{"compound": "BaIn2P2", "space_group": "P21/m", "method": "r2SCAN+rVV10", "net magnetization [μB/atom]": 0.00}
{"compound": "ZrCu4Ag", "space_group": "#216", "method": "GGA-PBEsol", "net magnetization [μB/atom]": 0.00}
{"compound": "CdAlAsSe", "space_group": "#160", "method": "r2SCAN+rVV10", "net magnetization [μB/atom]": 0.00}
{"compound": "Ag2CdGeSe3S", "space_group": "#8", "method": "r2SCAN+rVV10", "net magnetization [μB/atom]": 0.00}
{"compound": "CoAl6Ge2", "space_group": "P-62m", "method": "r2SCAN+rVV10", "net magnetization [μB/atom]": 0.00}
{"compound": "columbite CaNb2O6", "method": "GGA-PBEsol", "net magnetization [μB/atom]": 0.00}
{"compound": "Ag2BeSnSe4", "space_group": "#121", "method": "r2SCAN+rVV10", "net magnetization [μB/atom]": 0.00}
{"compound": "ZrTe4", "space_group": "P4/mcc", "method": "HSE06", "net magnetization [μB/atom]": 0.00}